DFT results

Compound; Symmetry; Case; Theory; Remark; Result
hexagonal mercury(II) telluride; P6422; -; r2SCAN; doubtful; density of states within about 0.2 eV of the Fermi level 0.021 states/eV per atom
MnMoCN; P-6m2; +1.12% shear strain between [0001] and [1-100]; PBE; -; "density of states within about 0.2 eV of the Fermi level 0.649 states/eV per atom; spin polarisation near the Fermi level -9.90 %; largest spin moment on one atom 2.390 μB"